DFT results

compound, symmetry, system, functional, remark, result
reaction Ti(N(CH3)2)2Cl2* + Si* → Ti(N(CH3)2)2Cl* + SiCl* on Si-terminated C54-TiSi2(111), -, -, harmonic transition-state theory on r2SCAN+rVV10//rev-vdW-DF2, "the same calculation in rev-vdW-DF2 missed its lab check on barriers; the barrier may be too low, as DFT didn't follow the whole path", "lg(k_rev/s⁻¹) at 300 °C, site-normalised, unit coverages 10.2"
capture of a free electron by vapor-phase RuO2(OH)2 with dissociation to RuO2(OH)⁻ + OH, -, -, PBE0-D3(BJ)//ωB97X-D3(BJ), not checked against measurements, 0 K thermochemical limit for the reaction 0.06 eV
amorphous SiO2 with 4.1 OH per nm², -, "reaction [C2H2N3]* + MoO2Cl2 → Cl* + [C2H2N3]MoO2Cl at a full inhibitor layer of 1,2,4-triazole (bound by triazole + OH* → C2H2N3* + H2O; 3.4 per nm²), 1.45 nm² cell, gas at 10 Pa", transition-state theory on r2SCAN+rVV10, "not checked against measurements; from a constrained structure, not a true saddle; one patch of a glass that a learned potential made; the slab has a lower form; with estimated vibrations", "base-10 logarithm of the per-site net rate in s⁻¹ at 250 °C, assuming no competing reactions -8.3; base-10 logarithm of the per-site net rate in s⁻¹ at 400 °C, assuming no competing reactions -6.5; base-10 logarithm of the per-site net rate in s⁻¹ at 550 °C, assuming no competing reactions -5.3"
Y-doped monoclinic ZrO2 (P21/c) with Y on 6.25% of cation sites and charge-compensating vacancies on 1.56% of O sites, -, "clamped to the polar phase's (001) plane at +1% biaxial strain, in its own lowest orientation, one quasi-random Zr30Y2O63 cell", r2SCAN+rVV10, not checked against measurements, "shortest lattice parameter of the pseudocubic cell 5.127 Å; b_pc (a_pc ≤ b_pc ≤ c_pc) 5.270 Å; max(a_pc, b_pc, c_pc) 5.333 Å"
*(CH3)2NNH2 → *CH3N(CH2)NH2 + *H over Ru(0001), -, -, harmonic transition-state theory on rev-vdW-DF2, this method missed its lab check on barriers, "log10(k_f/s⁻¹) at 200 °C 8.1; log10(k_f/s⁻¹) at 300 °C 8.9; log10(k_f/s⁻¹) at 400 °C 9.5; lg(k_rev/s⁻¹) at 300 °C, site-normalised, unit coverages 3.9; log₁₀ of the surface reaction probability per collision from the gas phase at 300 °C 0.0"
WCl5 on the (110) surface of tungsten, -, -, RPBE//rev-vdW-DF2, "the same calculation in rev-vdW-DF2 missed its lab check on binding energies; some starts fell apart, so it may be short-lived", "ΔG_ads (harmonic approximation, 200 °C, 10 Pa) -2.16 eV; ΔG_ads (harmonic approximation, 300 °C, 10 Pa) -1.87 eV; ΔG_ads (harmonic approximation, 400 °C, 10 Pa) -1.58 eV"
N in place of O at the 180° domain wall on (100) in polar orthorhombic (Pca21) Hf0.5Zr0.5O2, -, "with the tetragonal pattern kept and the polar layers in register, cations ordered in planes that alternate along c, charge -1, defect at (0.25, 0.75, 0.25) of the non-polar parent's cell, 3-fold O site, one defect per 51 Å² of wall", r2SCAN on r2SCAN+rVV10 geometries, "not checked against measurements; the fixed cell favours places midway through a step; uncorrected for its images' field, which can attract the wall", "E_bind (defect–wall, positive when attractive) -0.056 eV"
B2 ScCu, "Pm-3m, No. 221", r2SCAN structure, r2SCAN meta-GGA, -, ⟨v_F⟩ 5.86 ×10⁵ m/s
bare m-HfO2(-111) surface, -, "reaction Hf(OiPr)4* + 4 H* (on O) → Hf vacancy holding 4 H + Hf(OiPr)4(g) at a top Hf atom (originally bonded to 6 O), 1.31 nm² cell", HSE06-D3(BJ)//r2SCAN+rVV10, not checked against measurements; crowded by its periodic images; the last uptake includes an O atom's return to its site, E_des of the etch product 4.73 eV
AlAs, -, Li replacing Al (Li_Al), r2SCAN with HSE06 band edges + a polaron self-interaction correction, may be too deep, trap level E_t − E_v (-1/-2) 0.99 eV; trap depth E_c − E_t (-1/-2) 1.10 eV
initially bare (110)-oriented rutile TiO2 after replacement of 2.6 × 10¹⁴ O atoms/cm² with 2 Br per atom removed, -, 1.15 nm² cell, HSE06//r2SCAN+rVV10, "a rebuilt layer, which a real surface needn't reach; sensitive to the slab's thickness", "vacuum level shift relative to the unmodified surface, referenced to the electrostatic potential deep in the slab 0.81 eV"
Si2N2O, "Cmc2_1, No. 36", "oxygen–silicon divacancy (V_O–V_Si), charge 0, spin 1, about C1 symmetry, nucleus: N with 2 Si at 1.69 Å, with the most spin", HSE06 hybrid DFT, the ground state is unsure, isotropic ¹⁴N hfcc 23.2 MHz; dipolar hyperfine coupling T of ¹⁴N (A∥ = A_iso + 2T) 18.2 MHz; ¹⁴N quadrupole coupling constant e²qQ/h 5.24 MHz; quadrupole asymmetry parameter 0.62; net unpaired spin inside the atomic Voronoi polyhedron 0.782 electrons; s-projected spin magnetization within the atom's PAW sphere 0.026 electrons
4H-SiC, P63mc, "F on C's site next to a vacancy of Si, 4H polytype, charge -1, Cs symmetry", r2SCAN meta-GGA, -, mean separation of the defect's fluorine atom from 2 neighbouring silicon atoms 1.905 Å; total spin magnetic moment 0 μ_B
solid La2O3, P-3m1, etch reaction 1/2 La2O3(s) + 3 Hhfac(g) → La(hfac)3(g) + 1.5 H2O(g), r2SCAN+rVV10, -, overall reaction energy per atom removed -0.81 eV
"W/o-Hf0.5Zr0.5O2/W stack in short circuit ((001)-oriented Pca2_1 film, (110)-oriented metal)", -, "8 cation planes thick, ordered alloy, bcc W strained to fit the film, abrupt single-domain model, polarization counted from cubic fluorite, with 1/2 O removed and 1/2 F added for each outermost cation at its top interface, at the bottom electrode", TASK on r2SCAN+rVV10 geometries, the same calculation in r2SCAN+rVV10 missed its lab check; includes any change in the interface's bonding, change in electron Schottky barrier height on polarization reversal (P away from minus toward the electrode) -0.29 eV
isolated neutral Se–Te atom pair, -, "lowest electronic state found, the interaction energy over the bare nuclei's repulsion", scalar-relativistic r2SCAN, not checked against measurements, Coulomb screening function at an internuclear distance of 2.2 Å -0.000276